Y4ScCu5 (1 0 1) surface (P4/mmm), 13.3 Å thick / LDA / N(E) within ~0.2 eV of EF 0.809 states/eV per atom
Ca2W2N5 (C2/m) / r²SCAN / N(E) within ~0.2 eV of EF 0.172 states/eV per atom
RuNi5 (0 1 0) surface (Pmmn), 11.2 Å thick / r2SCAN+rVV10 / N(E) within ~0.2 eV of EF 0.942 states/eV per atom / electron spin polarization in an energy window around EF -51.66 % / largest atomic spin magnetic moment 1.525 μB
Ta2NbWC2 (11-20) surface (P3m1), 9.3 Å thick / LDA / N(E) within ~0.2 eV of EF 0.703 states/eV per atom
Fe3Pd5 (1 1 0) surface (P4/mmm), 3.8 Å thick / HSEsol / N(E) within ~0.2 eV of EF 0.351 states/eV per atom / electron spin polarization in an energy window around EF -24.74 % / largest atomic spin magnetic moment 3.547 μB
Ta3Te4 (0001) surface (P63/m), 5.3 Å thick / r²SCAN / N(E) within ~0.2 eV of EF 0.455 states/eV per atom
La6GeTe3S2 (0 1 0) surface (C2/m), 6.4 Å thick / r²SCAN / N(E) within ~0.2 eV of EF 0.460 states/eV per atom
SrRh2As2 (0 0 1) surface (P21/c), 16.7 Å thick / GGA-PBEsol / N(E) within ~0.2 eV of EF 0.414 states/eV per atom